{"formula": "Re on Mo's site beside O on Te's site in free-standing monolayer 2H-MoTe2", "xc": "rev-vdW-DF2", "remark": "such values missed their lab check", "(+1/0) charge transition level above the VBM [eV]": 0.56, "(+1/0) charge transition level below the CBM [eV]": 0.55, "(+1/0) charge transition level relative to the vacuum level [eV]": -4.52, "(0/-1) charge transition level above the VBM [eV]": 1.16, "(0/-1) charge transition level below the CBM [eV]": -0.05, "(0/-1) charge transition level relative to the vacuum level [eV]": -3.92}
{"formula": "rutile TiO2", "sg": "P42/mnm", "case": "Hg on Ti's site, net spin 0 μB at charge 0 and 1 μB at charge -1, in a metastable form at charge 0", "xc": "HISS", "remark": "one charge is never the lowest (negative U); depends on the cell's size; this method missed its lab check", "(0/-1) charge transition level above the VBM [eV]": 1.18, "(0/-1) charge transition level below the CBM [eV]": 2.97}
{"formula": "HfZrO4", "sg": "Pc", "case": "C on O's site next to interstitial H, on the O site with 1 Hf + 2 Zr neighbours at a mean 2.11 Å, net spin 0 μB at charge +1 and 1 μB at charge 0", "xc": "DD-r²SCAN", "remark": "one charge is never the lowest (negative U)", "(+1/0) charge transition level above the VBM [eV]": 3.47, "(+1/0) charge transition level below the CBM [eV]": 2.86}
{"formula": "O6Pb2TiZr", "sg": "R3m, no. 160", "case": "Ir substituting for Ti (IrTi)", "xc": "r²SCAN with HSE06 band edges", "remark": "spin-orbit coupling matters here, and is left out; less sure for a partly filled d or f shell; the host's gap is unsure", "(+2/+1) charge transition level above the VBM [eV]": 1.15, "(+2/+1) charge transition level below the CBM [eV]": 2.73, "(+1/0) charge transition level above the VBM [eV]": 1.48, "(+1/0) charge transition level below the CBM [eV]": 2.40, "(0/-1) charge transition level above the VBM [eV]": 1.81, "(0/-1) charge transition level below the CBM [eV]": 2.07}